DFT results

Q: What does PBEsol give for ordered Si0.25Ge0.75O2 (No. 81) ((001)-plane biaxial strain: -1.2%)?
A: The volume is 15 Å³/atom.

Task: estimate the HSE06 result for the vanadium titanium germanide VTiGe4 (No. 12).
Answer: energy of formation -0.2 eV/atom

Task: estimate the r2SCAN+D3(BJ) result for CdI2-type hafnium diselenide ([0001] axis strained uniaxially by -1%).
Answer: mean transverse strain 0.058 %

Q: What does PBEsol give for α-calcium fluoride ([110] axis strained uniaxially by -1.5%)?
A: The lowest optical phonon at the zone centre (negative if imaginary) is 241.7 cm⁻¹, the mean lattice thermal conductivity at 300 K is 8.993 W/(m K) and the mean lattice thermal conductivity at 300 K with a single isotope of each element is 9.035 W/(m K).
When unstrained CaF2 (cubic, Fm-3m) is measured, the thermal conductivity is 10 W/(m K).

Q: What does r2SCAN give for the Ti-Ta compound TiTa5 (No. 12)?
A: The mean distance from the Ta site to its first shell of neighbours is 2.955 Å.

Q: What does PBEsol give for MgZn2SeTe2 (No. 44) (+6.75% shear deformation between [100] and [010]) (remark: without LO-TO splitting)?
A: The top optical phonon is 271 cm-1.

Task: estimate the HSE06 result for C40 vanadium disilicide.
Answer: density of states within about 0.2 eV of the Fermi level 0.360 states/eV per atom

Task: estimate the PET-MAD-S 1.6 (machine-learned potential) result for the Ta-V-Sn compound Ta5VSn6 (No. 12).
Answer: shear modulus (Hill average) 67.78 GPa, Young's modulus (Hill average) 170.5 GPa, highest zone-centre vibration of the computed cell 262.0 cm⁻¹, energy of mixing from VSn and TaSn in the P6/mmm structure 17.04 meV/atom, Poisson's ratio (Hill average) 0.258 and longitudinal speed of sound in a polycrystal 4.499 km/s

Task: estimate the r2SCAN+D3(BJ)-ATM result for CuAl3P2Se2 (No. 115) ((001)-plane biaxial strain: +2%).
Answer: volume 21 Å³/atom

Task: estimate the HSE06 result for the rubidium rhodium sulfide RbRhS2 (No. 160).
Answer: calculated smallest direct gap 2.426 eV

Q: What does PET-MAD-S 1.6 (machine-learned potential) give for KSbTe2 (No. 160)?
A: The shear modulus (Hill average) is 13.33 GPa, the Young's modulus (Hill average) is 34.08 GPa, the elastic constant C11 is 41.91 GPa, the elastic constant C12 is 17.42 GPa, the elastic constant C13 is 16.52 GPa and the elastic constant C33 is 45.61 GPa.

Q: What does r2SCAN give for the magnesium silver tin selenide MgAg2SnSe4 (No. 111)?
A: The density is 5.113 g/cm³, the mean distance to the nearest neighbour is 2.589 Å, the lattice constant a is 5.933 Å, the lattice constant c is 6.225 Å and the mean distance from the Se site to its 4 nearest neighbours is 2.612 Å.

Q: What does PET-MAD-S 1.6 (machine-learned potential) give for Ca3GaN3 (P4/mmm)?
A: The elastic constant C44 is 25.73 GPa, the Poisson's ratio (Hill average) is 0.286, the longitudinal speed of sound in a polycrystal is 6.160 km/s, the transverse speed of sound in a polycrystal is 3.370 km/s and the elastic Debye temperature is 441.1 K.

Task: estimate the PBEsol+DMFT result for CrGeS2 (R-3m) (on the lattice of CrSnS2).
Answer: calculated band gap 0.0 eV

Q: What does PBEsol give for Ca2O2Cl3 (No. 12) ([100] axis strained uniaxially by -2%)?
A: The lowest optical phonon at the zone centre (negative if imaginary) is 88.94 cm⁻¹.

Task: estimate the r2SCAN result for the barium silver phosphide Ba2AgP (No. 166).
Answer: hole mass (harmonic mean over directions) 1.110 m_e

Task: estimate the optPBE-vdW result for HgAl2SeTe3 (P1).
Answer: energy of formation -0.5 eV/atom

Q: What does PBEsol+D3(BJ) give for SbNS2F6 (No. 12)?
A: The lowest optical phonon at the zone centre (negative if imaginary) is 66.88 cm⁻¹.

Task: estimate the PET-MAD-S 1.6 (machine-learned potential) result for ordered Cd0.4Zn0.6O (No. 8) ([100] axis strained uniaxially by -1.2%).
Answer: lowest optical phonon at the zone centre (negative if imaginary) 56.12 cm⁻¹

Q: What does r2SCAN give for PbCd4SeTe4 (No. 160)?
A: The energy of formation is -0.5 eV/atom.

Task: estimate the PBEsol result for InGeTe2 (No. 166) ([1-100] axis strained uniaxially by +0.5%) (remark: without LO-TO splitting).
Answer: top optical phonon 146 cm-1

Task: estimate the r2SCAN result for CuRuCo4Ni4 (P2/m).
Answer: energy of formation 0.1 eV/atom

Q: What does HSE06 give for In4BAs4Sb (R3m)?
A: The energy of formation is 0.0 eV/atom.

Q: What does PBEsol give for WTiRuNi (Pmmm)?
A: The Poisson's ratio (Hill average) is 0.366, the longitudinal speed of sound in a polycrystal is 5.385 km/s, the transverse speed of sound in a polycrystal is 2.479 km/s and the elastic Debye temperature is 348.1 K.